First-principles data

Formula & Symmetry & Case & Functional & Result \\
\hline
lithium guanidinate (CH4LiN3) & No. 14 & - & r²SCAN+rVV10 shifted to the HSE06 gap & threshold energy for direct absorption of 1 per micrometer 6.06 eV; calculated onset energy in excess of the band gap Eg 0.25 eV; threshold energy for direct absorption of 10 per micrometer 6.45 eV; coefficient of direct absorption for 589 nm light 0.00 per μm; ideal solar cell efficiency for a 0.5 μm thick absorber with direct absorption only 0.0 % \\
GaNi6V3 & No. 11 & - & r2SCAN & 4p-projected electron count per Ga site in the occupied bands 2.6; DOS-weighted average of E − EF over occupied Ga 4p states -4.41 eV \\
C10H11CoNO8 & No. 4 & - & r²SCAN+rVV10 & B/G 1.80; longitudinal sound velocity 5.08 km/s; transverse acoustic velocity 2.87 km/s; average sound velocity 3.19 km/s; Debye temperature (ΘD) 463 K; minimum phonon thermal conductivity 1.4 W/m-K \\
AgBaAs & No. 187 & - & r²SCAN+rVV10 shifted to the HSE06 gap & calculated onset energy in excess of the band gap Eg 0.20 eV; threshold energy for direct absorption of 10 per micrometer 1.92 eV; coefficient of direct absorption for 589 nm light 16 per μm; ideal solar cell efficiency for a 0.5 μm thick absorber with direct absorption only 13.2 % \\
NiCu2F6 & No. 12 & - & HSE06 & largest magnitude of the magnetisation integrated over one Ni-centred atomic sphere 1.76 μB; largest magnitude of the magnetisation integrated over one Cu-centred atomic sphere 0.82 μB \\
Tl2NpSnS4 & P2/m & 119Sn Mössbauer spectrum & r²SCAN+rVV10 & Sn IS vs. CaSnO3 or SnO2 3.83 mm/s; Sn quadrupole splitting -0.13 mm/s; main component Vzz of the EFG tensor at Sn 1.53 ×10²¹ V/m²; electric field gradient asymmetry η at the tin nucleus 0.56 \\
MoCrK2N4 & No. 1 & - & r2SCAN & ΔE_hull 40 meV per atom; E_coh 4.33 eV per atom; mass density 3.53 g/cc \\
C8H16B2CaN4 & No. 68 & - & r²SCAN+rVV10 shifted to the HSE06 gap & threshold energy for direct absorption of 1 per micrometer 4.42 eV; calculated onset energy in excess of the band gap Eg 0.15 eV; threshold energy for direct absorption of 10 per micrometer 4.63 eV; coefficient of direct absorption for 589 nm light 0.00 per μm; ideal solar cell efficiency for a 0.5 μm thick absorber with direct absorption only 0.0 % \\
MnCa2F6 & No. 136 & - & r²SCAN+U & 300 K effective density of valence-band states NV 1.1e+21 per cm³; splitting between the top valence band and the next same-spin band 0.00 eV; absolute energy difference between the majority- and minority-spin VBMs 2.87 eV \\
AuPtZrMg & No. 216 & - & r2SCAN & V/N 18 Å^3/atom \\
Sn2(PO4)2(SO4) & Cc & - & r²SCAN shifted to the HSE06 gap & refractive index (589 nm, nearly ⊥ bc plane) 1.61; RI at 589 nm (along b) 1.62; index of refraction at 589 nm for light polarized 9° from the c-axis 1.62 \\
AlAg2BSe4 & No. 82 & - & GW (G₀W₀@r²SCAN) & calculated minimum direct band gap 2.58 eV; quasiparticle weight at the valence band maximum 0.78; renormalisation factor Z at the conduction-band minimum 0.80; calculated band gap in the presence of spin-orbit coupling 2.55 eV; calculated lowest direct energy gap with spin–orbit effects 2.55 eV \\
TaCa6O8 & No. 225 & - & r2SCAN & real part of the relative permittivity at 633 nm 2.0; imaginary dielectric function ε2(633 nm) 0.08 \\
ordered Ba0.5Sr0.5As & No. 8 & - & r²SCAN+rVV10 & Im ε_inter at ħω = 3 eV 7.1; Im ε_inter at ħω = 5 eV 8.2 \\
Y6BTe5 & No. 12 & - & r²SCAN+rVV10 & 5p-projected electron count per Te site in the occupied bands 4.6; DOS-weighted average of E − EF over occupied Te 5p states -4.16 eV \\
HfTi4Zn & P4/mmm & - & r2SCAN & bulk resistivity times mean free path along the axis where the product is largest 15.8 ×10⁻¹⁶ Ω m² \\
OsRb2O2Cl4 & No. 139 & - & HSE06 & calculated VBM–CBM gap 3.2 eV \\
InPd7Sb2P2 & No. 139 & - & r2SCAN & real part of the relative permittivity at 633 nm -14; imaginary dielectric function ε2(633 nm) 23 \\
CuNiFe2N & No. 123 & - & r2SCAN & iron 3d density of states at the Fermi energy per eV per iron atom 0.87; nickel 3d density of states at the Fermi energy per eV per nickel atom 0.72; copper 3d density of states at the Fermi energy per eV per copper atom 0.22; nitrogen 2p density of states at the Fermi energy per eV per nitrogen atom 0.13 \\
C24H36N2O6 & No. 2 & - & r²SCAN+rVV10 & energy separation ΔE to the next valence band 0.28 eV \\
ZnAuPtPd & No. 216 & - & r2SCAN & electronic DOS at the Fermi energy 0.28 per eV per atom \\
ReYNa2N4 & No. 24 & - & r2SCAN & me*[100] 0.57 m_0; electron effective mass along the c axis 0.75 m_0; electron effective mass along [010] 2.3 m_0 \\
Na2CsTeCl & No. 63 & - & r²SCAN+rVV10 & energy separation ΔE to the next valence band 0.04 eV \\
Hg3Ce & No. 194 & - & r2SCAN & V/N 25 Å^3/atom \\